ωB97M-V/SMD//B3LYP-D4 run on transition state in the aqueous cleavage of the Hf-N bond of HfF3-NH2 (a cluster model of the oxidised surface of a nitride of Hf) by acid hydrolysis with H3O⁺, 3 further explicit waters, etchant at 1 mol/L, hydrolysis; at this point: Hf-N breaks and H transfer finished: Hf-N Wiberg bond order (bond to the leaving group) = 0.13, net atomic charge of the hafnium centre from intrinsic atomic orbitals = 1.86 e, leaving-nitrogen IAO charge = -0.84 e